Computed values

compound; space group; case; functional; remark; result
TlRbK2Cl4; P2/m; -; PBEsol; doubtful; harmonic mean of the directional hole effective masses 1.682 mₑ
Sn2SrSe3; Immm, No. 71; -; HSE06; -; E_form -1.00 eV per atom
Na2SiN2; C2/m, No. 12; in the Na2CN2 lattice; HSE06; -; CBM effective mass 0.32 mₑ
C10H6P4O4; Fmmm, No. 69; -; r²SCAN+D3(BJ); -; harmonic mean of the directional hole effective masses 0.215 mₑ
FeCo4In5; P4/mmm; +1.6% uniaxial strain along [110], other dimensions held; PBEsol; -; "N(E) within ~0.2 eV of EF 0.834 states/eV per atom; spin polarization near EF -13.80 %; maximum atom-resolved spin moment 2.291 μ_B; strain energy per atom 2.343 meV atom⁻¹; uniaxial stress (tension positive) 3.419 GPa"
C18H19I2FeN6O3S2; Cc, No. 9; -; LDA; -; maximum atom-resolved spin moment 3.907 μ_B
NbMnGa; P63/mmc; -; PBEsol; -; compression modulus 153 GPa
SbOBr; P4/nmm; +4.5% biaxial strain in the (001) plane; LDA (VWN); -; harmonic mean of the directional hole effective masses 0.888 mₑ